{"compound": "Ta2VPt", "space_group": "P4/mmm", "method": "HSE06", "density of states N(E) averaged over approximately EF ± 0.2 eV [states/eV per atom]": 0.658, "mean Fermi velocity ⟨vF⟩ [10⁵ m/s]": 4.742}
{"compound": "GaN", "space_group": "R3m", "method": "HSE06", "theoretical minimum direct band gap [eV]": 3.120, "observed": "GaN (wurtzite, P63mc): band gap 3.42 eV"}
{"compound": "SrSbAs2", "space_group": "C2/m", "method": "vdW-DF2", "mixing energy relative to SrSb3 and SrAs3 in the C2/m structure [meV atom⁻¹]": 5.383}
{"compound": "Ba2Sr2AsSbI2", "space_group": "P2/m", "method": "PBEsol", "remark": "doubtful", "mh* (harmonic average over directions) [m_e]": 0.554}
{"compound": "Ga3AlSb4", "space_group": "Amm2", "system": "+2.4% uniaxial strain along [001]", "method": "SOGGA", "elastic strain energy [meV atom⁻¹]": 2.884, "uniaxial stress (tension positive) [GPa]": 1.426}
{"compound": "Ag10InSn", "space_group": "C2/m", "system": "(001) biaxial strain, ε = +1.5%", "method": "r²SCAN", "V/N [A^3/atom]": 18.2}
{"compound": "ordered SnSe0.5S1.5", "space_group": "C2", "method": "r²SCAN", "mean electronic dielectric constant ε∞": 5.311, "n∞ (orientational average)": 2.305}
{"compound": "1T-titanium(IV) selenide", "system": "[1-100] axis strained by +2.4%, remaining dimensions unchanged", "method": "rVV10", "wavenumber of the lowest-lying optical phonon at the Brillouin zone centre (negative if imaginary) [1/cm]": 109.4}
{"compound": "Mn7S3Te4", "space_group": "Imm2", "system": "on the lattice of Zn7S3Te4", "method": "r²SCAN", "⟨dNN⟩ [angstrom]": 2.472, "average of the 4 shortest interatomic distances from the Mn site [angstrom]": 2.527}
{"compound": "K5AgO2S", "space_group": "P4/mmm", "method": "SevenNet-l3i5 (machine-learned potential)", "elastic stiffness constant C44 [GPa]": 7.78, "Hill-averaged Poisson ratio": 0.296, "vL (polycrystal) [km s⁻¹]": 4.093, "isotropic aggregate VS [km s⁻¹]": 2.203, "θD from elastic constants [K]": 239.6}
{"compound": "HgSnBi2", "space_group": "I-42d", "method": "PET-OMat-S (machine-learned potential)", "K0 [GPa]": 31}
{"compound": "ZrRhPdAu", "space_group": "Pmmm", "method": "MACE-MPA-0 (machine-learned potential)", "wavenumber of the lowest-lying optical phonon at the Brillouin zone centre (negative if imaginary) [1/cm]": 114.2}